First-principles data

TbBi2O4Br in P4/mmm, Tb vacancy by r2SCAN with HSE06 band edges (remark: further charges may be stable) -> non-4f unpaired-electron count for net charge +2 1, non-4f unpaired-electron count for net charge +1 2, non-4f unpaired-electron count for net charge -2 1, non-4f unpaired-electron count for net charge -3 0.00
Rb2Pt3S4 in Fmmm, Sm on Pt's site, site 8e at 0.25 0.25 0 by r2SCAN+rVV10 with HSE06 band edges -> non-4f unpaired-electron count for net charge +1 0.00, non-4f unpaired-electron count for net charge 0 1